Computed values

| Compound | Space group | System | experiment | Functional | Remark | Result |
|---|---|---|---|---|---|---|
| VNi2Si3 | P-4m2, tetragonal | - | - | r²SCAN+rVV10 | - | cell volume per atom 13.1 Å^3/atom |
| TiZrSb | I4mm, tetragonal | - | - | MACE-MPA-0 (machine-learned potential) | - | elastic stiffness constant C44 73.43 GPa; Poisson's ratio (Voigt–Reuss–Hill average) 0.278; longitudinal acoustic velocity (polycrystalline average) 5.360 km s⁻¹; v_t (polycrystal) 2.971 km s⁻¹; θ_D from the mean sound velocity 362.4 K |
| ScInN2 | R-3m, rhombohedral | - | - | PET-OMAD-S (machine-learned potential) | - | wavenumber of the lowest-lying optical phonon at the Brillouin zone centre (negative if imaginary) 145.9 cm^-1; κ_l,avg (300 K) 10.85 W/(m K); phonon thermal conductivity κ_ph in the plane normal to c at 300 K 11.87 W/(m K); lattice thermal conductivity in the c direction at 300 K 8.820 W/(m K); isotopically pure lattice thermal conductivity κ_pure at 300 K, averaged over x, y and z 10.86 W/(m K) |
| ScAlO3 | P21/m, monoclinic | -3% biaxial strain in the (100) plane | - | rigid-ion Morse (force field) | - | E_strain 17.64 meV atom⁻¹; mean biaxial stress (tension positive) -8.308 GPa |
| LiLaPtSn | F-43m, cubic | - | - | PET-OMAD-S (machine-learned potential) | - | cell volume per atom 20.5 Å^3/atom |
| SrCd2H6 | P-31m | - | - | DFT (r2SCAN) | - | static dielectric constant ε_0 30.9 |
| Y3Zn2Ga | P4/mmm | - | - | DFT (r2SCAN) | - | electronic density of states near the Fermi level (within about 0.2 eV) 0.751 states/eV per atom |
| AuAlO2 | Pna21 | - | - | DFT (PBEsol) | - | calculated band gap E_g 1.81 eV |
| NaPS | P21/m, monoclinic | - | - | DFT (r2SCAN) | - | calculated smallest valence-to-conduction band gap at the same k-point 0.709 eV |
| Sc3HfSn2C2 | P3m1 | - | - | mBEEF | - | formation energy -0.80 eV atom⁻¹ |
| Li2TlGaTe4 | I-4, tetragonal | - | - | PET-OMAD-S+D3(BJ) (machine-learned potential) | - | wavenumber of the lowest-lying optical phonon at the Brillouin zone centre (negative if imaginary) 31.17 cm^-1 |
| BaCu2P2 | I4/mmm, tetragonal | - | - | DFT (r2SCAN) | - | electronic density of states near the Fermi level (within about 0.2 eV) 0.495 states/eV per atom; direction-averaged ω_p 4.549 eV; in-plane Drude plasma frequency 4.945 eV; intraband plasma energy for polarisation parallel to the c axis 3.627 eV; direction-averaged resistivity scaling figure of merit (ρ_0λ) 13.43 10⁻¹⁶ Ω m²; resistivity–mean free path product in the basal plane 11.29 10⁻¹⁶ Ω m² |
| Au4PdSn3 | Pmm2 | - | - | PET-MAD-S 1.6 (machine-learned potential) | - | formation energy -0.03 eV atom⁻¹ |
| ZrSn2S5Se | P3m1, trigonal | - | - | rVV10 | - | electron band mass 0.57 m₀ |
| Pd5In | P-62m | - | - | hybrid DFT (HSE06) | - | wavenumber of the lowest-lying optical phonon at the Brillouin zone centre (negative if imaginary) 80.55 cm^-1 |
| SrMgHfPt2 | I-4m2, tetragonal | - | - | DFT-LDA | - | electronic density of states near the Fermi level (within about 0.2 eV) 0.630 states/eV per atom |
| HfCu3S4 | P-43m, cubic | - | - | HSE12s+SOC | - | calculated band gap E_g 0.00 eV |
| InBi3Sb4O12 | P1, triclinic | - | - | r²SCAN+D4 | doubtful: it includes the strain energy of another functional's geometry | formation energy -1.41 eV atom⁻¹ |
| In2GaAlP4 | I-4, tetragonal | - | - | DFT (PBEsol) | - | calculated smallest valence-to-conduction band gap at the same k-point 1.426 eV |
| ZnTe | I4/m, tetragonal | - | ZnTe (zincblende, F-43m): density = 5.65 g/cm³ (300 K) | DFT (r2SCAN) | - | density 4.718 g/cc; mean NN distance 2.609 Å; lattice parameter a 11.23 Å; c 4.306 Å; mean Te-site bond distance (CN = 4) 2.667 Å |
| NaCa2BiO | P4/mmm, tetragonal | - | - | WC | - | cell volume per atom 21.6 Å^3/atom |
| SrBi2O4 | C2/m, monoclinic | - | - | PET-MAD-S 1.6+D3(BJ) (machine-learned potential) | - | cell volume per atom 18.1 Å^3/atom |
| TaRh2Al3 | P4mm, tetragonal | - | - | DFT-LDA | doubtful: it includes the strain energy of another functional's geometry | formation energy -0.67 eV atom⁻¹ |
| Pt5Au | Cmmm, orthorhombic | - | - | hybrid DFT (HSE06) | - | calculated band gap E_g 0.00 eV |